Calculated properties

1. a-Si₃N₄ with an areal density of 4.3 per nm² for NH₂ and 4.3 per nm² for NH, reaction [C2H2N3]* + HfCl4 → Cl* + [C2H2N3]HfCl3 at a full inhibitor layer of 1,2,4-triazole (bound by triazole + NH2* → C2H2N3* + NH3; 3.4 per nm²), 1.16 nm² periodic slab, gas held at 10 Pa: transition-state theory on rev-vdW-DF2//r2SCAN+rVV10 (remark: not checked against measurements; its edge-sharing tetrahedra may be unusually reactive; one patch of a glass that a learned potential made; the slab has a lower form; with estimated vibrations) log10[k(250 °C)/s⁻¹] for the adsorbed precursor state reacting -8.3
2. monoclinic HfO₂, Au(Hf), q = +2, S = 1/2, approximately C1 symmetry: DD-PBE0 on HSE06 geometries total net spin on gold atoms 0.00 electrons, total net spin on hafnium atoms -0.03 electrons, total net spin on oxygen atoms 1.03 electrons
3. the gas-phase dissociative ionization e⁻ + MoSCl3 → MoSCl2 + Cl⁺ + 2 e⁻: ωB97M-V//ωB97X-D3(BJ) (remark: not checked against measurements) thermodynamic threshold (T = 0 K) 16.26 eV
4. 4H-SiC, Oᵢ-Hᵢ associate, 4H polytype, charge 0, spin 1/2, about C1 symmetry, nucleus: C with 4 Si at 1.87 to 1.90 Å, 4.57 Å from the atom with the most spin: PBEsol on HSE06 geometries (remark: this charge is never the stable one) isotropic ¹³C hyperfine coupling constant 21.2 MHz, ¹³C anisotropic hyperfine parameter b (A∥ = a + 2b) 1.07 MHz, Voronoi spin population of the atom 0.013 electrons
5. 3C-SiC (space group F-43m) with 0.926% of the C atoms replaced by Ge (4.5×10²⁰ cm⁻³), neutral dopants arranged periodically, fixed undoped r2SCAN cell, without spin-orbit interaction: r²SCAN (remark: not checked against measurements) doping-induced conduction band edge shift (aligned at the host cores) -0.008 eV, band-unfolding weight of the CBM state 99 %, Ge share of the CB edge 0.9 %
6. fluorinated (0001)-oriented α-Al₂O₃ slab with 15.3 F atoms per nm² in bridging positions: PBEsol ΔSCF on r2SCAN+rVV10 geometries (remark: its lab check passed, but had no case like this) EB(O 1s) (interior site ~3 Å deep, E_vac = 0, calibrated to one experimental line) 538.22 eV
7. amorphous In-Ga oxide (In:Ga = 1:2), O atom (neighbours Ga at 1.89 Å (which has 4 O), Ga at 1.95 Å (4 O), Ga at 2.11 Å (4 O), In at 2.38 Å (6 O); 2.81 Å from the defect) at an O vacancy (charge +1; the missing O was bonded to 2 In and 1 Ga; nearest metals Ga at 1.9 Å, In at 2.7 Å, Ga at 3.0 Å, Ga at 3.2 Å and In at 3.2 Å): HSE06 on r2SCAN geometries (remark: a learned potential made the glass; it may ionize in a larger cell; this form is never the stable one in HSE06) spin-up minus spin-down s-electron count in the atomic PAW sphere 0.010 electrons, α minus β p-electron population in the atom's PAW sphere 0.054 electrons
8. cyclo[C(CH2)CHCHCHCH] adsorbed on Ir(211): RPBE//rev-vdW-DF2 (remark: the same calculation in rev-vdW-DF2 missed its lab check on binding energies) ΔG_ads (harmonic approximation, 200 °C, 10 Pa) -1.02 eV, ΔG_ads (harmonic approximation, 300 °C, 10 Pa) -0.72 eV, ΔG_ads (harmonic approximation, 400 °C, 10 Pa) -0.43 eV
9. reaction CNH2* → NH2* + C* on Si-terminated ZrSi2(021) (axes c < a < b): rev-vdW-DF2 (remark: this method missed its lab check) activation energy from the adsorbed reactant 0.58 eV
10. the gas-phase dissociative ionization e⁻ + Co(allyl)(CO)2 → Co(CO)2⁺ + allyl + 2 e⁻: r2SCAN-D4//ωB97X-D3(BJ) (remark: not checked against measurements) thermodynamic threshold (T = 0 K) 10.13 eV
11. tetragonal rutile SnO₂, Pd(Sn), charge 0, atom: O with 1 Pd at 2.02 Å and 2 Sn at 2.07 Å, 2.0 Å from the defect: r²SCAN ground-state partial charge on oxygen from Bader analysis -1.11 e, Bader charge difference Δq of O (defective minus pristine crystal) 0.18 e
12. aqueous species Cu(CN)₄³⁻, tetrahedral, singlet, ligand bound by 4 C; ligand, in any protonation state: cyanide: ωB97M-V/SMD//B3LYP-D4 with no outer waters IAO-derived charge on the copper atom 0.72 e, mean intrinsic atomic orbital (IAO) charge per CN ligand -0.93 e